Simulation summary

crystal & symmetry & system & functional & remark & formation energy [eV per atom] \\
\hline
Al1 Hf1 Pd6 & Amm2 & - & mBEEF & doubtful: it includes the strain energy of another functional's geometry & -0.8 \\
C3 Ge3 Si2 & P-6m2 & - & r²SCAN+rVV10 & - & 1.2 \\
C4 Cr2 Nb1 Ta1 & Imma & Imma site ordering, fraction of unlike pairs = 46% & optPBE-vdW & doubtful: it includes the strain energy of another functional's geometry & -0.2 \\
Bi2 S4 Sb1 & Imma & - & MS-PBEl & doubtful: it includes the strain energy of another functional's geometry & -0.1 \\
Au2 Ge1 Hg1 S3 Se1 & Cm & - & r2SCAN meta-GGA & - & -0.2 \\
NbCo3NiAg & Cc & - & r2SCAN meta-GGA & doubtful & 0.0 \\
Al2 In1 Pt1 Si2 Sr3 & Amm2 & - & rMS-RPBEl & doubtful: it includes the strain energy of another functional's geometry & -0.5 \\
Ba2 Bi1 Cu2 O1 P1 & Cm & - & r2SCAN meta-GGA & - & -1.1 \\
Pd8CuAgIn6 & I4/mmm & - & DFT (PBEsol) & - & -0.4 \\
S6 Sn1 Ti1 Zr1 & R-3 & R-3 site ordering, fraction of unlike pairs = 100% & r²SCAN+D3(BJ) & - & -1.3 \\
Fe1 Pd2 Rh1 & I-4m2 & - & HSE06 hybrid DFT & doubtful: it includes the strain energy of another functional's geometry & -0.2 \\
Ca2Au2AsSb & P3m1 & - & r2SCAN meta-GGA & - & -0.9 \\